1. BaIn2Te2Se2 (space group C2): r²SCAN+SOC average volume per atom 35 Å³/atom
2. Zn2SnS4 (space group I-42m): SG4 directionally averaged hole effective mass (harmonic mean) 0.525 mₑ
3. Ti2MoGa (space group Fm-3m): PBEsol c44 78.15 GPa, Poisson's ratio (Voigt–Reuss–Hill average) 0.344, speed of sound (longitudinal, polycrystalline) 5.829 km s⁻¹, S-wave velocity of the polycrystalline material 2.843 km s⁻¹, Debye temperature (elastic) 383.6 K
4. HfV2O4 (space group Imma): HSE06 lowest optical-branch frequency at the BZ center (negative for an imaginary mode) 51.59 1/cm
5. ordered Cd0.6Zn0.4Se0.6Te0.4 (space group Cm): HSE06 theoretical band-gap energy 1.3 eV
6. CoRh7 (space group Fm-3m): PBEsol+DMFT (remark: not the ground state) largest long-lived d-shell local moment in the paramagnetic state 1.052 μ_B, largest instantaneous d-shell magnetic moment 1.749 μ_B, ratio of the quasiparticle effective mass to the band mass 1.554
7. zinc-blende BeS (space group F-43m), +1.5% biaxial strain in the (001) plane: PET-OMat-S (machine-learned potential) average volume per atom 15 Å³/atom
8. Sc2RuIr (space group Fm-3m): HSE06 average volume per atom 16 Å³/atom
9. InTaO4 (space group Cmmm), uniaxial strain ε = -1% along [100]: r2SCAN strain-induced change in total energy 1.864 meV/atom, uniaxial stress (tension positive) -4.459 GPa
10. Ru3Ga (space group Fm-3m): HSE12s theoretical band-gap energy 0.0 eV
11. HSbS2 (space group C2/m): DD-PBE0+SOC theoretical Eg (direct) 2.210 eV
12. GaAl2As3 (space group P3m1), +2.4% biaxial strain in the (11-20) plane, other dimensions held: GW (G0W0 from PBEsol) theoretical band-gap energy 1.4 eV